DFT results

[r²SCAN on r²SCAN+rVV10 geometries] (101)-oriented α-cristobalite SiO2 with a single-silanol surface concentration of 4.9 × 10¹⁴ cm⁻², adsorbed product of the step Mg-O-H* + HfCl4 → Mg-O-HfCl3* + HCl (earlier: MgCp2 binds at O-H and loses Cp as CpH, then H2O replaces the grafted group's Cp with OH, releasing CpH), adsorbate coverage of 0.61 per nm² (remark: the product may have lower forms): vacuum level (VL) shift due to the adsorbate, referenced to the adsorbate-free surface = 0.29 eV
[ωB97M-V//ωB97X-D3(BJ)] gas-phase dissociative electron attachment e⁻ + InEtCl2 → InEtCl⁻ + Cl (remark: not checked against measurements): minimum energy thermochemically required for the reaction at 0 K = 1.89 eV